First-principles data

crystal & symmetry & system & functional & remark & result \\
\hline
χ-Co$_3$W & - & Ni incorporated on the Co sublattice, 1 in 18 & r2SCAN meta-GGA & - & density of states within about 0.4 eV of the Fermi level 0.620 states/eV per atom; spin polarisation near the Fermi level 0.30 %; net spin moment of the cell 9.01 μB; largest spin moment on one atom 0.760 μB \\
Ga$_3$NbZr$_4$ & I4/mcm & - & MACE-MPA-0 (machine-learned potential) & - & formation energy -0.53 eV/atom \\
Si$_3$Ti$_5$ & I4/mcm & neutral interstitial B, 32-atom cell, Si-rich & PET-OMAD-S (machine-learned potential) & - & formation energy 0.44 eV \\
CuNb$_2$ & - & (001) film, about 9 Å thick, with Cr for the outermost Nb & HISS & - & net magnetic moment 0.79 μB/atom \\
Cd$_4$Se$_2$Te$_5$Zn$_3$ & R3m & neutral Cd vacancy defect (next to 4 Te), 42-atom cell & PBE0 & - & calculated widest gap near the Fermi level 0.707 eV; calculated gap between filled and empty levels 0.000 eV; largest spin moment on one atom 0.063 μB \\
As$_2$Ca$_3$P & P-62m & - & DFT-LDA & - & density of states within about 0.4 eV of the Fermi level 0.099 states/eV per atom \\
F$_6$Na$_2$Ru & P-31m & - & r2SCAN meta-GGA & - & largest spin moment on one atom 1.330 μB \\
Ca$_6$OSn$_2$ & Fm-3m & neutral Sn vacancy defect, 36-atom cell, from the pure elements & r2SCAN+D3(BJ) & doubtful & formation energy 4.27 eV \\
CoFeMnNi & P3m1 & (11-20) surface plane, 6.1 Å film & MEAM (force field) & - & surface energy 1.97 J/m2 \\
TaHf2S4TeSe & Cm & - & r2SCAN+rVV10 & - & volume 23.4 Å³/atom \\
CoFeNi$_2$ & P-3m1 & - & GGA-PBEsol & - & net magnetic moment 1.35 μB/atom \\
gamma′-AlNi$_3$ & - & Fe incorporated on the Al sublattice, 25% Fe & SCAN & - & density of states within about 0.4 eV of the Fermi level 0.536 states/eV per atom; spin polarisation near the Fermi level -50.55 %; net spin moment of the cell 8.075 μB; largest spin moment on one atom 3.212 μB \\
Ca$_2$FN & Fd-3m & - & DFT-LDA & - & mean electron effective mass 0.41 m_e \\
L12 Pt$_3$Ti & - & Zn incorporated on the Ti sublattice, 1 in 8 & vdW-DF3-opt2 & doubtful & density of states within about 0.4 eV of the Fermi level 0.457 states/eV per atom \\
Ru$_2$SiTi & Fm-3m & (110) surface plane, 10.5 Å film & HISS & - & work function 4.23 eV \\
B$_2$Nb$_3$Ru$_5$ & P4/mbm & neutral antisite Nb on the Ru sublattice (4-fold site), 40-atom cell, from the pure elements & HSE06 hybrid DFT & doubtful: it includes the strain energy of another functional's geometry & formation energy 2.43 eV \\
Au$_5$Ta & P4/mmm & - & r2SCAN meta-GGA & - & density of states within about 0.4 eV of the Fermi level 0.417 states/eV per atom \\
NbIr & P4/mmm & Ni substituting for Nb, 1 in 16 & r2SCAN meta-GGA & - & lattice constant a 2.859 Å; lattice constant c 3.838 Å; mean distance from the doped site to its 12 nearest neighbours 2.723 Å; change in volume per atom -0.993 % \\
RuIr2Co2 & R-3m & (0001) surface, 10.5 Å film & PBEsol+DMFT & - & largest lasting moment of a d shell in the paramagnet 0.699 μB; largest instantaneous moment of a d shell 1.621 μB; mass enhancement of the quasiparticles 1.699 \\
Al$_2$AuTi & P4/mmm & Zr incorporated on the Ti sublattice, 25% Zr & AM05+SOC & - & density of states within about 0.4 eV of the Fermi level 0.466 states/eV per atom \\
COZr$_4$ & Pnc2 & - & MS-PBEl & - & density of states within about 0.4 eV of the Fermi level 0.719 states/eV per atom \\
InLaMgZn$_2$ & I-4m2 & neutral antisite Mg on the Zn sublattice, 25-atom cell & r2SCAN+SOC & - & density of states within about 0.4 eV of the Fermi level 0.509 states/eV per atom \\
Cu$_2$GeS$_2$Se & Imm2 & (010) surface plane, 22.4 Å film & r2SCAN meta-GGA & - & electron affinity 4.63 eV \\
Ba$_3$In$_2$O$_6$ & I4/mmm & Zr incorporated on the In sublattice, 1 in 6 & r2SCAN meta-GGA & - & lattice constant a 4.233 Å; lattice constant c 21.49 Å; mean distance from the doped site to its 5 nearest neighbours 2.050 Å; change in volume per atom 0.683 % \\
TiTa2W4 & C2/m & - & GGA-PBEsol & - & volume 16.2 Å³/atom \\
Pb3SSeTe & #12 & - & r2SCAN+rVV10 & - & calculated band gap 0.57 eV \\
AgAs$_2$Cs$_4$Cu & C2/m & - & GGA-PBEsol & - & volume 34.3 Å³/atom \\
AgGa2Se4 & I-4 & Cd substituting for Ga (site 2 of 2), 1 in 10 & GGA-PBEsol & - & lattice constant a 5.566 Å; lattice constant c 10.88 Å; mean distance from the doped site to its 4 nearest neighbours 2.634 Å; change in volume per atom 0.239 % \\
ScPdAg & Cmcm & neutral Sc vacancy, 36-atom cell & HSE06 hybrid DFT & - & density of states within about 0.4 eV of the Fermi level 0.379 states/eV per atom \\
ordered InAs$_{0.6}$Sb$_{0.4}$ & C2/m & - & r2SCAN meta-GGA & - & lattice constant a 13.02 Å; lattice constant b 5.846 Å; lattice constant c 9.207 Å \\
Ti3In2Se6 & C2/m & - & GAM & - & density of states within about 0.4 eV of the Fermi level 0.672 states/eV per atom \\
InSn$_2$Y$_2$ & P4/mbm & - & DFT-LDA & doubtful & density of states within about 0.2 eV of the Fermi level 0.581 states/eV per atom \\